First-principles data

Na₆SiTe (11-20) surface (P-6m2, no. 187), 10.6 Å slab by PET-OMat-S (machine-learned potential) → surface formation energy 0.2 J/m2
YNbO4 (P21), (100) surface, 10.2 Å film by rSCAN (remark: doubtful: it includes the strain energy of another functional's geometry) → surface formation energy 1.2 J/m2
Pb₄PtRh (110) surface (Cmme, no. 67), 10.1 Å slab by PET-OMAD-S (machine-learned potential) → surface formation energy 0.6 J/m2
AlGaAs2 (Cm), (010) surface, 9.9 Å film by PET-MAD-S 1.6+D3(BJ) (machine-learned potential) → surface formation energy 0.8 J/m2
Ag₃CuSn₂ (010) surface (Immm, no. 71), 6.3 Å slab by PET-OMat-S (machine-learned potential) → surface formation energy 0.6 J/m2
ZrTiO₄ (zirconium titanate) (Pmma, no. 51), (100) facet, 5.8 Å slab by rigid-ion Morse (force field) → surface formation energy 1.6 J/m2
NbSe₄V (100) surface (Cmmm, no. 65), 8.7 Å slab by LDA (remark: doubtful: it includes the strain energy of another functional's geometry) → surface formation energy 0.5 J/m2
GeO₄Sn (100) surface (Cmmm, no. 65), 12.9 Å slab by revTPSS (remark: doubtful: it includes the strain energy of another functional's geometry) → surface formation energy 1.1 J/m2
Heusler GeLiPd₂ (110) surface, 6.4 Å slab by PET-MAD-S 1.6 (machine-learned potential) → surface formation energy 0.9 J/m2
CsCl-type AlSc (110) surface, 7.1 Å slab by SevenNet-l3i5 (machine-learned potential) → surface formation energy 1.1 J/m2
NaCl-type scandium monoselenide (001) surface, 16.2 Å slab by PBEsol → surface formation energy 0.5 J/m2
AlGaPSb (11-20) surface (P3m1, no. 156), 12.3 Å slab by PBEsol → surface formation energy 0.4 J/m2
In2NP (P3m1), (11-20) surface, 5.7 Å film by PBE+D3(BJ) (remark: doubtful: it includes the strain energy of another functional's geometry) → surface formation energy 0.8 J/m2
rock-salt calcia (110) surface (Fm-3m, no. 225), 13.7 Å slab by PET-MAD-S 1.6 (machine-learned potential) → surface formation energy 1.7 J/m2; vs expt.: CaO (Fm-3m): mean surface energy = 1.37 J/m² (powder, 296 K, surface enthalpy from heat of solution, heat of dissolution)
Mn₂NiZn (110) surface (P4/mmm, no. 123), 4.1 Å slab by PBE → surface formation energy 1.5 J/m2
CaCo2P2 (I4/mmm), (100) surface, 3.8 Å film by r2SCAN (remark: doubtful: it includes the strain energy of another functional's geometry) → surface formation energy 1.6 J/m2
Cu₃Ga (0001) surface (P6₃/mmc, no. 194), 6.4 Å slab by PW91 → surface formation energy 1.4 J/m2
AuCuSn₂ (001) surface (Pnnm, no. 58), 8.6 Å slab by LDA (remark: doubtful: it includes the strain energy of another functional's geometry) → surface formation energy 1.1 J/m2
bcc elemental iron (001) surface, 14.2 Å slab by EAM (force field) → surface formation energy 1.8 J/m2; vs expt.: Fe (Im-3m): mean surface energy = 2.1 J/m² (generally measured just below the melting point)
Mo₃NbTa (11-20) surface (R3m, no. 160), 9.1 Å slab by PBE → surface formation energy 2.7 J/m2
Al₅As₃PSb (11-20) surface (R3m, no. 160), 6.1 Å slab by LDA (remark: doubtful: it includes the strain energy of another functional's geometry) → surface formation energy 0.9 J/m2
GePd₂Sn (100) surface (Pmn2₁, no. 31), 5.4 Å slab by LDA → surface formation energy 1.3 J/m2
AlInN₂ (11-20) surface (P3m1, no. 156), 10.0 Å slab by revPBE+D3(BJ) (remark: doubtful: it includes the strain energy of another functional's geometry) → surface formation energy 1.7 J/m2
As₂Ga₃Sb (010) surface (Imm2, no. 44), 18.5 Å slab by revPBE → surface formation energy 0.5 J/m2
ScVC2 (R-3m), (11-20) surface, 9.2 Å film by PBE → surface formation energy 2.4 J/m2
D022 ZrAl3 (I4/mmm), (100) surface, 4.0 Å film by EAM (force field) → surface formation energy 1.1 J/m2
IrLaP (110) surface (I4₁md, no. 109), 7.3 Å slab by PET-OMAD-S (machine-learned potential) → surface formation energy 1.1 J/m2
beta-tungsten silicide (0001) surface, 8.9 Å slab by r2SCAN (remark: doubtful: it includes the strain energy of another functional's geometry) → surface formation energy 2.0 J/m2
MnZn (110) surface (Pm-3m, no. 221), 6.2 Å slab by PBEsol → surface formation energy 1.9 J/m2
NaInTe2 (I4/mcm), (101) surface, 8.1 Å film by PBE (remark: doubtful: it includes the strain energy of another functional's geometry) → surface formation energy 0.3 J/m2
IrNiSi₂ (110) surface (Pmm2, no. 25), 4.5 Å slab by PBEsol → surface formation energy 1.4 J/m2
KNaTe (001) surface (Pnma, no. 62), 4.6 Å slab by r2SCAN → surface formation energy 0.3 J/m2